Computed values

We ran r2SCAN+rVV10 on the reaction Mg-O + H2O → Mg-OH + H-O of one molecule with one Mg-O bond in non-crystalline CaMgSi2O6 (at one 2.02 Å bond picked for a low transition state and for a low product, with the attacked Mg bonded to 5 O, and the leaving O to 1 Si, 1 Mg and 1 Ca at angles of 88° and 118° to the bond, with the molecule beside it, before it reacts) (remark: a learned potential made the glass; other bonds change too) and found that its Mg–O distance for the scissile bond (attacked to departing atom) is 2.09 Å, its Mg–O_mol distance at the attacked Mg is 2.83 Å, its interatomic distance between the reacting molecule's O and the migrating H is 0.99 Å and its distance between the leaving-group oxygen and the transferring hydrogen is 1.79 Å.
When the reaction Mg-O + H2O → Mg-OH + H-O of one molecule with one Mg-O bond in non-crystalline MgAl2O4 (at one 2.14 Å bond picked for a low product, with the attacked Mg bonded to 5 O, and the leaving O to 2 Al and 2 Mg at angles of 106°, 116° and 130° to the bond, in the product) is calculated with r2SCAN+rVV10 (remark: a learned potential made the glass; other bonds change too), the Mg–O distance for the scissile bond (attacked to departing atom) is 3.46 Å, the Mg–O_mol distance at the attacked Mg is 2.06 Å, the interatomic distance between the reacting molecule's O and the migrating H is 3.06 Å and the distance between the leaving-group oxygen and the transferring hydrogen is 0.98 Å.